hybrid DFT (HSE06) run on Cs5AgCl4 (cesium silver chloride) (I4/mmm), uniaxial [001] strain of -1.6% finished: calculated direct band gap = 1.898 eV, strain energy Es = 0.886 meV per atom, σ (uniaxial, tension positive) = -0.398 GPa
evGW0@r2SCAN run on Ba3Hf2O7 (barium hafnium oxide) (I4/mmm), -0.75% isotropic strain within the (100) plane finished: calculated direct band gap = 5.205 eV